Computed values

CHGNet 0.3.0 (machine-learned potential) run on InGaSb2 [P3m1], +2% biaxial strain in the (0001) plane finished: lowest zone-center optical phonon frequency (negative if imaginary) = 29.64 1/cm
SevenNet-l3i5 (machine-learned potential) run on monoclinic W₃TaSi₅ [Cm, monoclinic] finished: lowest zone-center optical phonon frequency (negative if imaginary) = 63.08 1/cm
PET-MAD-S 1.6 (machine-learned potential) run on trigonal GaAlP₂ [P3m1, trigonal], ε = +1.6% along [0001], all other strain components zero finished: lowest zone-center optical phonon frequency (negative if imaginary) = 99.85 1/cm
r2SCAN meta-GGA run on orthorhombic In₂GaAs₃ [Imm2, orthorhombic] finished: lowest zone-center optical phonon frequency (negative if imaginary) = 55.97 1/cm